First-principles data

- rock-salt zinc(II) oxide, uniaxial strain ∥ [111]: -1.5%, transverse dimensions constant: HSE06 calculated minimum direct band gap 4.028 eV; vs experimental value: unstrained ZnO (P63mc): band gap 3.4 eV (0 K)
- antiperovskite Ca₃SnO, (110) plane strained biaxially by +1.5%: LDA minimum optical phonon frequency ω_min at the Γ point (imaginary modes negative) 107.5 cm-1